First-principles data

1. CaLu3Au4 (space group Im-3m): DFT-r2SCAN magnetic moment 0.00 Bohr magnetons per atom